Calculated properties

According to HISS, an N vacancy near the interface of Si$_3$N$_4$ on polar GaN surfaces (N-face GaN(000-1)/Si$_3$N$_4$, interface no. 2, 6.0 Å on the GaN side) (remark: one site in one model; shallow levels aren't counted) has a stable charge state at the VBM of GaN of 3 e and a stable charge state at the CBM of GaN of -1 e.

At the optB88-vdW//rev-vdW-DF2 level, Ru(EtCp)2 adsorbed on Al/Ru-terminated RuAl(110) (remark: the same calculation in rev-vdW-DF2 missed its lab check on binding energies) shows a G$_{ads}$ (harmonic), 10 Pa, 200 °C of -0.02 eV, a G$_{ads}$ (harmonic), 10 Pa, 300 °C of 0.27 eV and a G$_{ads}$ (harmonic), 10 Pa, 400 °C of 0.56 eV.

According to r2SCAN, Ga$_2$O$_3$ (gallium(III) oxide) (C2/m) (monoclinic β-Ga₂O₃ type, a > c > b, β = 104°, under uniaxial compressive stress along [001]) has a separation of the gallium–oxygen neighbours most extended by the load at 10% applied compressive strain of 2.016 angstrom.

According to r2SCAN, CdTe (cadmium telluride) (F-43m) ((111) biaxial tension, equal in-plane strains, zero out-of-plane normal stress) (remark: on a k-mesh that may miss the band edges) has a theoretical band-gap energy under 10% equibiaxial strain of 0.74 eV, a theoretical band-gap energy under 12% equibiaxial strain of 0.77 eV and a theoretical band-gap energy under 14% equibiaxial strain of 0.80 eV.

At the harmonic transition-state theory on rev-vdW-DF2 level, the reaction AlI3* → AlI2* + I* on Al/Sc-terminated Al3Sc(111) precovered with 2.5 (MeCp) per nm² (periodic surface cell of 2.03 square nanometres) (remark: this method missed its lab check on clean surfaces' barriers; the surface itself rearranges; it may split as it lands; may include a further rebuilding of the surface; may be too fast, as any rise to the separated fragments isn't counted) shows a base-10 logarithm of the forward reaction rate constant in s⁻¹ at 200 °C of 11.4, a base-10 logarithm of the forward reaction rate constant in s⁻¹ at 300 °C of 11.5 and a base-10 logarithm of the forward reaction rate constant in s⁻¹ at 400 °C of 11.6.

According to binary-encounter-Bethe (BEB) theory on G0W0 levels//ωB97X-D3(BJ), gaseous c-Si5H10 (name: cyclopentasilane) (remark: not checked against measurements) has a total ionization cross section at an incident electron energy of 10 eV of 0.134 Å², a total ionization cross section at an incident electron energy of 12 eV of 1.52 Å², a total ionization cross section at an incident electron energy of 15 eV of 5.30 Å², a total ionization cross section at an incident electron energy of 20 eV of 11.3 Å², a total ionization cross section at an incident electron energy of 30 eV of 18.6 Å² and a total ionization cross section at an incident electron energy of 50 eV of 22.4 Å².

According to rev-vdW-DF2, NH3 adsorbed on Rh(211) precovered with 1.7 acac per nm² (1.78 nm² cell, acac: acetylacetonate) (remark: this method missed its lab check on clean surfaces) has a binding energy to the surface (negative if bound) of -1.37 eV.

At the r2SCAN ΔSCF on HSE06 geometries level, an O atom (bonded to 2 Si at 1.59 to 1.60 Å with an angle of 154°; 4.3 Å from the defect's centre; 1.4 Å into the amorphous SiO2 from the interface at the N face (000-1) of GaN) at an O vacancy (charge 0; 1.3 Å into the amorphous SiO2 from the interface at the N face (000-1) of GaN) in a stack of GaN with SiO$_2$ films on its polar faces (remark: atoms' shifts narrowly missed their lab check; one small model of the interface) shows an O 1s CLS vs. mean BE inside defect-free a-SiO$_2$ of -0.44 eV.

According to r2SCAN+rVV10, the band of the torsion of OH bonded to Si (one mode per cell) at the reacting site before the step Hf-O-H* + SiCl4 → Hf-O-SiCl3* + HCl (earlier: HfCl4 binds at O-H and loses Cl as HCl, then H2O replaces the grafted group's Cl with OH, releasing HCl (three times)) on α-cristobalite SiO$_2$(101) surface with 4.9 single silanol groups per nm² (slab model with a cell area of 1.6 nm²) (remark: not checked against measurements) has an infrared band strength per cell for out-of-plane polarisation of 24 km/mol.

At the DD-r2SCAN level, Sb$_{\mathrm{Si}}$–F$_{\mathrm{i}}$ in diamond cubic silicon (μ$_{tot}$(q = +2) = 0 μB, μ$_{tot}$(q = +1) = 1 μB) (remark: one charge is never the lowest (negative U); the pair isn't bound at some charges) shows a ΔQ (+2/+1) of 1.77 amu^½ Å and a maximum displacement of any atom between the q = +2 and q = +1 geometries of 0.23 angstrom.

According to r2SCAN-D4/SMD//B3LYP-D4, the aqueous cleavage of the Hf-N bond of Hf(OH)3-NHHf(OH)3 (a cluster model of the oxidised surface of a nitride of Hf) by H2O2 (keeping its O-O bond) (3 further explicit waters, etchant at 1 mol/L, a path on which the metal first binds the new group) (remark: this method missed its lab check; the metal has fewer neighbors than in many solids, so may react far more easily than its film; the metal may hold too few waters; ωB97M-V's barriers on metals are below measured ones; forms with a further bridge, which can be much lower, were left out) has a log10(k$_{Eyring}$/s⁻¹) per bond at 25 °C with 1 mol/L etchant of 1.9.

At the r2SCAN ΔSCF on r2SCAN+rVV10 geometries level, a surface S atom (bonded to H and Zn, and to In of the adsorbate; donating an H bond to S; 0.1 Å below the adsorbate-free surface's top heavy atom; one of 2 alike) beside the adsorbed product of the step S-H* + InMe3 → S-InMe2* + CH4 on zinc-blende ZnS(110) with one H$_2$S per top-layer Zn, one third dissociated to SH + H (coverage = 0.82/nm2) (remark: its lab check passed, but had no case like this; the surface is metastable, as it has a lower form; the product may have lower forms) shows a S 2p3/2 BE (vs. E$_{vac}$ of the adsorbate-free surface, one-point calibration to experiment) of 167.06 eV, a S 2p3/2 binding energy shift relative to the substrate peak of 0.69 eV, an initial-state contribution to the S 2p3/2 core-level shift relative to the substrate peak of 0.15 eV and a final-state term of ΔE$_B$(S 2p3/2) relative to the substrate peak of 0.54 eV.